First-principles data

formula & symmetry & case & method & remark & result \\
\hline
indium gallium aluminum oxide (In$_2$GaAlO$_6$) & Cm, no. 8 & - & GGA-PBE & - & lowest zone-center optical phonon frequency (negative if imaginary) 80.72 cm⁻¹ \\
hafnium zirconium niobium oxide (Hf$_2$ZrNbO$_8$) & Pmm2, no. 25 & - & SCAN & - & mean atomic volume 10.9 Å^3/atom \\
BaCd2S3 & Cmmm & - & AM05 & - & lowest zone-center optical phonon frequency (negative if imaginary) -35.32 cm⁻¹ \\
yttrium gallium nitride (YGa$_3$N$_4$) & Pm$\bar{3}$m, no. 221 & on the lattice of ScGa3N4 & SevenNet-0 (machine-learned potential) & - & Hill-averaged shear modulus G$_H$ 133.7 GPa; VRH-averaged elastic modulus E 354.4 GPa; c$_{11}$ 611.1 GPa; c$_{12}$ 202.6 GPa; c$_{44}$ 100.0 GPa; VRH Poisson's ratio 0.326 \\
KLaTi2O6 & P4/mmm & on the lattice of KLaHf2O6 & r2SCAN+rVV10 & - & computed minimum direct band gap 2.215 eV \\
WMo$_3$SeTe$_7$ & P3m1, no. 156 & -1.5% biaxial strain in the (0001) plane & rev-vdW-DF2 & doubtful & harmonic mean of the directional hole effective masses 1.021 m0 \\
SiGe & Pmma, no. 51 & - & LDA & - & mean atomic volume 20.6 Å^3/atom \\
intermetallic LaFeSn$_2$ & Cmcm, no. 63 & - & GGA-PBE & - & mean atomic volume 24.3 Å^3/atom \\
barium lanthanum titanium oxide (BaLaTi$_2$O$_6$) & Fm$\bar{3}$m, no. 225 & +2.25% shear strain between [001] and [110] & GGA-PBE & - & density of states N(E) averaged over approximately E$_F$ ± 0.2 eV 0.245 states/eV per atom \\
AgNO$_3$ & R$\bar{3}$c, no. 167 & - & MACE-MPA-0 (machine-learned potential) & doubtful: it relaxed to a cell whose proportions differ from the given one's by over 8% & Hill-averaged shear modulus G$_H$ 6.06 GPa; VRH-averaged elastic modulus E 17.07 GPa; c$_{11}$ 47.03 GPa; c$_{12}$ 31.70 GPa; c$_{13}$ 25.06 GPa; c$_{33}$ 30.89 GPa \\
Sn$_5$SSe$_2$Te$_2$ & Imm2, no. 44 & - & GGA-PBEsol & - & density ρ 6.225 g cm⁻³; mean NN distance 2.955 Å; cell parameter a 4.268 Å; b 6.078 Å; cell parameter along the c axis 21.36 Å; average of the 6 shortest interatomic distances from the Sn site 3.030 Å \\
CoPt2Ni2 & Imm2 & - & LDA & - & computed energy band gap 0.00 eV \\
w-BAs & - & - & r²SCAN & - & harmonic mean of the directional hole effective masses 0.280 m0 \\
Cd$_3$F$_2$Br$_2$Cl$_2$ & Fmmm, no. 69 & -0.5% uniaxial strain along [001] & GGA-PBE & - & energy relative to the unstrained structure 0.103 meV/atom; tension-positive uniaxial stress -0.157 GPa \\
indium gallium arsenide (InGaAs$_2$) & P3m1, no. 156 & on the lattice of InGaSb2 & PET-OMat-S (machine-learned potential) & - & bulk modulus B$_0$ 14 GPa \\
Rb3MnNi2F9 & P63/mmc & - & r²SCAN & - & net magnetization 0.00 μB per atom \\